{"formula": "RhNiF8", "sg": "P-1", "xc": "r2SCAN+U", "D_calc [g cm⁻³]": 4.26, "energy above the lowest-energy combination of other phases [meV atom⁻¹]": 94}
{"formula": "AcC9", "sg": "P-3m1", "xc": "r2SCAN+rVV10", "D_calc [g cm⁻³]": 5.14, "E_coh [eV atom⁻¹]": 7.41, "density of states at the Fermi energy [per eV per atom]": 0.20}
{"formula": "BaHfIr5B2", "sg": "P4/mmm", "xc": "DFT (PBE)", "D_calc [g cm⁻³]": 14.01, "energy above the lowest-energy combination of other phases [meV atom⁻¹]": 41, "E_coh [eV atom⁻¹]": 6.98, "density of states at the Fermi energy [per eV per atom]": 0.53}
{"formula": "CdF2", "sg": "R-3m", "expt.": "CdF2 (Fm-3m): density = 6.3 g/cm³ (298 K), cohesive energy = 3.32 eV per atom (heats of formation)", "xc": "r2SCAN+rVV10", "D_calc [g cm⁻³]": 6.28, "energy above the lowest-energy combination of other phases [meV atom⁻¹]": 87, "E_coh [eV atom⁻¹]": 3.48}